Computed values

[r²SCAN] TaNbIn in I4mm, neutral Nb on the Ta site, 27-atom cell: mean radial displacement of the defect's first coordination shell (positive outward) = 0.001 Å, maximum atomic displacement in the host lattice = 0.006 Å
[PBEsol+SOC] AuBe5-type UPt5: density of states within about 0.4 eV of the Fermi energy = 1.231 states/eV per atom, maximum local spin moment = 0.360 Bohr magnetons, largest magnitude of the atomic orbital moment μL = 0.514 Bohr magnetons